CaAl2HfO6 (R32) by HSE06 => computed band gap 5.50 eV
Ge7Se6Te (C2/m), at 1.5 GPa by PBEsol => computed band gap 0.00 eV
La3AgGeS7 (P63) by HSE06@PBE => computed band gap 3.41 eV [experiment: band gap = 2.5 eV (hexagonal)]
WVN$_2$ (Pmm2, #25) by r2SCAN => computed band gap 0.00 eV